Calculated properties

When a (0 1 0) slab of α-Bi2O3 (8.1 Å film) is calculated with r2SCAN, the ionisation energy is 5.3 eV.
When a (11-20) slab of α-AlH3 (11.0 Å film) is calculated with PBEsol, the surface energy is 0.7 J m⁻².
When a (11-20) slab of Si2CGe (P6_3mc) (5.1 Å film) is calculated with optB88-vdW, the workfunction is 4.8 eV.
When a free-standing 2D crystal of VS2 is calculated with PBE, the electronic DOS in a window of about ±0.4 eV centered on the Fermi energy is 0.547 states/eV per atom, the spin polarization near the Fermi level is -0.70 % and the highest spin magnetic moment among all atomic sites is 0.400 μB.
When the neutral V_Mg defect in CaMgO2 (R-3m) (28-atom cell, from the pure elements) is calculated with PBE (remark: doubtful: it includes the strain energy of another functional's geometry), the E_form is 7.8 eV.
When a sheet of MnNi2Cl6 (C2/m) (1 layer) is calculated with rev-vdW-DF2, the ionisation energy is 6.3 eV.
When the (010) surface of Lu2AlGaB8 (Amm2) (13.8 Å film) is calculated with r2SCAN, the surface energy is 2.9 J m⁻².
We ran PET-OMat-S (machine-learned potential) on PdNi2Si6 (Fmmm) and found that its atomic volume is 14 Å^3/atom.
When the (100) surface of YNi2B2C (I4/mmm) (5.3 Å film) is calculated with PBE, the electronic DOS in a window of about ±0.2 eV centered on the Fermi energy is 0.537 states/eV per atom.
When TaZrS2Se2 (Pm) is calculated with rev-vdW-DF2, the atomic volume is 22 Å^3/atom.
We ran PBEsol on the Cd_In defect in GaInS3 (R32) (1 in 6) and found that its energy of substitution is 1.3 eV.
When a (11-20) slab of Li2HCl (R-3m) (11.6 Å film) is calculated with PBE (remark: doubtful: it includes the strain energy of another functional's geometry), the surface energy is 0.3 J m⁻².
When a free-standing 2D crystal of GaInSSe (R3m) (4 layers) is calculated with optB86b-vdW, the calculated direct gap Eg,dir is 0.482 eV.
When a neutral H interstitial in In6GaSb (P-6m2) (24-atom cell, from the pure elements) is calculated with PBE, the E_form is 0.5 eV.
When Pb4Te3S (Pm-3m) is calculated with rev-vdW-DF2, the atomic volume is 34 Å^3/atom.
When the Al_Ga defect in 2H-GaAs (1 in 24) is calculated with PBEsol, the energy of substitution is -0.2 eV.
When a (11-20) slab of PbSb2O6-type CaSb2O6 (8.0 Å film) is calculated with r2SCAN, the electron affinity is 5.1 eV.
When GaIn2PAs2 (I-4m2) is calculated with HSE06, the calculated E_gap is 0.6 eV.
We ran PET-MAD-S 1.6 (machine-learned potential) on the neutral V_Te defect in CdTe (32-atom cell, Te-rich) and found that its E_form is 2.9 eV.
We ran WC on SnBaO2 (P2_1/c) and found that its calculated E_gap is 1.4 eV.
When a free-standing 2D crystal of WSeS is calculated with PBEsol, the calculated E_gap is 1.8 eV.
When ZnHg2Cd2Te5 (Cm) is calculated with PBEsol, the lattice constant a is 7.858 Å, the lattice parameter b is 4.539 Å and the unit-cell parameter c is 18.77 Å.
When a sheet of GeC (P63/mmc) (5 layers) is calculated with LDA+SOC, the ionisation energy is 5.2 eV.
We ran HSE06@PBE on a (0 0 1) slab of Ge (Cmcm) (19.8 Å film, hydrogen-capped) (remark: doubtful: the step to a band edge, which was taken from another method's bands, may not hold here) and found that its calculated direct gap Eg,dir is 0.808 eV.
When a free-standing 2D crystal of Mo4TeSe7 is calculated with PBE, the average distance from each atom to its closest neighbor is 2.557 Å, the distance between the outermost atomic planes is 3.557 Å, the lattice constant a is 6.687 Å, the Se–neighbour distance averaged over the 3 closest atoms is 2.543 Å and the Te–neighbour distance averaged over the 3 closest atoms is 2.717 Å.
When AgSb2AlSe5 (P3m1) is calculated with r²SCAN+rVV10, the electronic DOS in a window of about ±0.2 eV centered on the Fermi energy is 0.135 states/eV per atom.
When a free-standing 2D crystal of LaI2 (I4/mmm) (2 layers) is calculated with r²SCAN+rVV10, the workfunction is 3.9 eV.
When Mo2Ca2Sr3BaO12 (P-4m2) is calculated with TASK (remark: doubtful: the result may have an error that comes from the set-up or the analysis), the average electron effective mass is 1.05 mₑ.
When the (10-10) surface of HfTi2N3 (P-3m1) (10.6 Å film) is calculated with BLYP, the workfunction is 3.3 eV.
We ran PBE on the Hf_Y defect in M-type TaYO4 (1 in 4) and found that its total spin moment per cell is 0.999 μB and its highest spin magnetic moment among all atomic sites is 0.452 μB.
When a (0 0 1) slab of Cu (16.3 Å film) is calculated with PET-OMat-S (machine-learned potential), the surface energy is 1.6 J m⁻². Experimentally, Cu (Fm-3m) has a mean surface energy of 1.67 J/m² (near melting point).
When Ti2SiGe3 (P2/c) is calculated with PBE, the calculated E_gap is 0.0 eV.